Calculated properties

With GFN1-xTB (tight binding), we obtain for GaAl6P7 (space group #160) (+2% uniaxial strain parallel to [1-100]) a strain energy E_s of 2.648 meV atom⁻¹ and a uniaxial stress (tension positive) of 1.979 GPa.